- V12Co3Ni (Pmmm): r²SCAN calculated energy band gap 0.00 eV
- SrCoIn4 (Pmma): r²SCAN unsigned quadrupole coupling constant (QCC) of Co 12.2 MHz, highest Co NQR frequency 2.58 MHz
- Sr2Pt4CuGe3 (P-4m2): r²SCAN mean Bader basin volume V_Bader of Sr 17.4 Å³, mean Bader basin volume V_Bader of Pt 24.0 Å³, mean Bader basin volume V_Bader of Cu 13.8 Å³, mean Bader basin volume V_Bader of Ge 16.2 Å³
- K3NaAu2As2 (Pm): r²SCAN r2SCAN band gap without spin-orbit coupling 1.05 eV
- Pt2HfGa (P63/mmc): r²SCAN gallium 4p occupation number per atom 2.4, gallium 4p band centre (filled states only, Fermi level at zero) -3.76 eV
- YbCo5P3 (Pnma): r²SCAN phosphorus 3p band centre (filled states only, Fermi level at zero) -5.35 eV
- ScZn2Si (P4/mmm): r²SCAN L* 83, CIELAB a* -2, CIELAB b* 0.00, CIE 1976 a,b chroma 2
- RbCaLaCl6 (P-31c): HSE calculated minimum direct band gap 6.79 eV, calculated E_gap with SO coupling 6.68 eV
- Li2PaCl6 (P4_2/mnm): r²SCAN shifted to the HSE06 gap direct absorption edge (α = 1 μm⁻¹) 3.47 eV, calculated absorption threshold measured from the band-gap energy 0.05 eV, direct absorption edge (α = 10 μm⁻¹) 6.54 eV, absorption coefficient at 589 nm from direct transitions 0.00 per μm, theoretical maximum power conversion efficiency of a 0.5 μm thick solar cell from direct absorption 0.4 %
- Ac2ScMoO6 (P2_1/c): r²SCAN+U m_e*[010] 0.75 mₑ, m_e* (2° from [100]) 1.3 mₑ, electron effective mass m_e* at 2° from the (001) normal 11 mₑ
- LaPd2Ag (Pmmn): r²SCAN imaginary part of the interband dielectric function at 3 eV 13, imaginary part of the interband dielectric function at 5 eV 7.4
- ScHfAg (Cmcm): r²SCAN average volume per atom 20.7 Å^3/atom